According to HSE06@PBE, Al4B3P7 [Cm, no. 8] (+1% (001) biaxial strain, out-of-plane dimension fixed) has a theoretical min. direct gap of 1.758 eV.
At the HSE06 level, InSc2AlO6 [R3] (+1.5% biaxial strain in the (0001) plane) shows a theoretical min. direct gap of 5.197 eV.
At the HSE06 level, TiSnBa2O6 [P4/mmm, no. 123] (4 GPa) shows a theoretical min. direct gap of 3.474 eV.
According to r²SCAN, NbCl4 [C2/m] (at 0.5 GPa) has a theoretical min. direct gap of 1.262 eV.